| compound | space group | system | theory | remark | result |
|---|---|---|---|---|---|
| tetragonal Nb4N3 | I4/mmm, tetragonal | Ge diffusing by the vacancy mechanism, substitutional on the Nb site, paired with a Nb vacancy, chemical potentials limited by the elemental phases or spontaneous vacancy formation, competing compounds neglected | r²SCAN | this method missed its lab check; diffusion in real samples may be far faster | E_a for diffusion, equilibrium c_v, Nb-rich 4.83 eV; E_a for diffusion, equilibrium c_v, N-rich 3.20 eV |
| hexagonal Ti3SiC2 | P6_3/mmc, hexagonal | Fe diffusing by the vacancy mechanism, on the Si sublattice, in a pair with one Si vacancy | r²SCAN | this method missed its lab check; a lower path may be missing; diffusion in real samples may be far faster | E_a for diffusion, equilibrium c_v, vs. bulk Si 2.84 eV |
| hexagonal NbSi2 | P6_222, hexagonal | Pt diffusing by the vacancy mechanism, substitutional on the Nb site, paired with a Nb vacancy, chemical potentials limited by the elemental phases or spontaneous vacancy formation, competing compounds neglected | RPBE on r²SCAN geometries | the same calculation in r2SCAN missed its lab check; an upper bound; diffusion in real samples may be far faster | E_a for diffusion, equilibrium c_v, Nb-rich 7.88 eV; E_a for diffusion, equilibrium c_v, Si-rich 6.29 eV |
| hexagonal MoP | P-6m2, hexagonal | Ag diffusing by the vacancy mechanism, substitutional on the Mo site, paired with a Mo vacancy, chemical potentials limited by the elemental phases or spontaneous vacancy formation, competing compounds neglected | optB86b-vdW on r²SCAN geometries | the same calculation in r2SCAN missed its lab check; a structure wasn't relaxed in its final electronic state; diffusion in real samples may be far faster | E_a for diffusion, equilibrium c_v, Mo-rich 5.91 eV; E_a for diffusion, equilibrium c_v, P-rich 4.54 eV |
| orthorhombic MoN | Pnma, orthorhombic | Cd diffusing by the vacancy mechanism, replacing molybdenum, paired with a molybdenum vacancy, axes b < c < a, rich limits from the pure elements or spontaneous vacancy formation, competing compounds not considered | RPBE on r²SCAN geometries | the same calculation in r2SCAN missed its lab check; the perfect host can distort, which makes this less sure; a structure wasn't relaxed in its final electronic state; diffusion in real samples may be far faster | E_a for diffusion, equilibrium c_v, Mo-rich 2.85 eV; E_a for diffusion, equilibrium c_v, N-rich 2.41 eV |
| cubic ScAl | Pm-3m, cubic | Os diffusing by the vacancy mechanism, substitutional on the Al site, paired with an Al vacancy, chemical potentials limited by the elemental phases or spontaneous vacancy formation, competing compounds neglected | optB86b-vdW on r²SCAN geometries | the same calculation in r2SCAN missed its lab check; diffusion in real samples may be far faster | E_a for diffusion, equilibrium c_v, Sc-rich 3.22 eV; E_a for diffusion, equilibrium c_v, Al-rich 4.17 eV |
| cubic HfC | Fm-3m, cubic | Cd diffusing by the vacancy mechanism, substitutional on the Hf site, paired with a Hf vacancy, chemical potentials limited by the elemental phases or spontaneous vacancy formation, competing compounds neglected | r²SCAN | this method missed its lab check; a lower resting form isn't counted; a lower path may be missing; diffusion in real samples may be far faster | E_a for diffusion, equilibrium c_v, Hf-rich 10.29 eV; E_a for diffusion, equilibrium c_v, C-rich 8.85 eV |